r²SCAN predicts that the neutral Va_Co defect in rhombohedral Hf2CoNiSi2 (R3m, No. 160) (24-atom cell) has a mean outward displacement of first-shell atoms from the defect site of -0.037 Å and a maximum host-atom displacement of 0.221 Å.
PBEsol gives the neutral Te_Ge defect (site 5 of 6) in triclinic Ge6STe5 (P1, No. 1) (24-atom cell) a mean outward displacement of first-shell atoms from the defect site of 0.551 Å and a maximum host-atom displacement of 0.562 Å.